Computed values

bare Mo(110) surface, intact adsorbed HBr, 0.89 nm⁻² coverage by r2SCAN on r2SCAN+rVV10 geometries (remark: at best metastable, as a reacted form is lower) -> surface work function in the presence of the adsorbate 4.15 eV
clean TiN(100) surface, intact adsorbed BuOH, 0.86 nm⁻² coverage by r2SCAN on r2SCAN+rVV10 geometries -> surface work function in the presence of the adsorbate 2.21 eV
bare RuAl(110), intact adsorbed SiH2, coverage 1.00 per nm² by r2SCAN on r2SCAN+rVV10 geometries (remark: at best metastable, as a reacted form is lower) -> surface work function in the presence of the adsorbate 4.93 eV
bare Co(0001) surface, intact adsorbed MoCl5, 1.19 nm⁻² coverage by r2SCAN on r2SCAN+rVV10 geometries (remark: at best metastable, as a reacted form is lower) -> surface work function in the presence of the adsorbate 5.51 eV
bare Rh(111) surface, reacted SiBr4 (split into BrSi (on Rh) and 3 × Br (on Rh)), 1.01 nm⁻² coverage by r2SCAN on r2SCAN+rVV10 geometries (remark: other products may be lower) -> surface work function in the presence of the adsorbate 4.88 eV
(2×2)-O/Ru(0001) (0.25 ML, hcp hollow), adsorbed product of the step Hf(NMe2)4 → Hf(NMe2)3* + NMe2*, 0.99 nm⁻² coverage by r2SCAN on r2SCAN+rVV10 geometries (remark: the product may have lower forms) -> surface work function in the presence of the adsorbate 3.71 eV
bare Pnma-NiSi(010) (shortest cell edge along b), adsorbed atomic F, 0.89 nm⁻² coverage by r2SCAN on r2SCAN+rVV10 geometries (remark: the thin slab distorts; the surface is metastable, as it has a lower form) -> surface work function in the presence of the adsorbate 4.93 eV
bare W(110) surface, adsorbed product of the step Mo(CO)6 → Mo(CO)5* + CO*, 0.88 nm⁻² coverage by r2SCAN on r2SCAN+rVV10 geometries (remark: the product may have lower forms) -> surface work function in the presence of the adsorbate 5.25 eV
bare Ir(111) surface, adsorbed product of the step N2H4 → NHNH2* + H* (N2H4 dissociates at a bond to H), 0.98 nm⁻² coverage by r2SCAN on r2SCAN+rVV10 geometries (remark: the product may have lower forms) -> surface work function in the presence of the adsorbate 4.33 eV
clean NiAl(110) surface, intact adsorbed hexafluoroacetylacetone (enol), 1.08 nm⁻² coverage by r2SCAN on r2SCAN+rVV10 geometries -> surface work function in the presence of the adsorbate 5.09 eV
bare Cu(111) surface, reacted SOCl2 (split into OS (on Cu) and 2 × Cl (on Cu)), 1.14 nm⁻² coverage by r2SCAN on r2SCAN+rVV10 geometries (remark: other products may be lower) -> surface work function in the presence of the adsorbate 5.40 eV
bare CoSi2(111), ending in a Si-Co-Si trilayer, reacted SiH2I2 (split into SiH2 (on Co and Si) and 2 × I (on Co and Si)), coverage 0.91 per nm² by r2SCAN on r2SCAN+rVV10 geometries (remark: other products may be lower) -> surface work function in the presence of the adsorbate 4.78 eV
bare Al(111) surface, intact adsorbed SiMe3(NMe2), 0.91 nm⁻² coverage by r2SCAN on r2SCAN+rVV10 geometries -> surface work function in the presence of the adsorbate 2.86 eV
clean C54-TiSi2(001), intact adsorbed SiMe2(NMe2)2, 0.64 nm⁻² coverage by r2SCAN on r2SCAN+rVV10 geometries (remark: the thin slab distorts; the surface is metastable, as it has a lower form) -> surface work function in the presence of the adsorbate 2.91 eV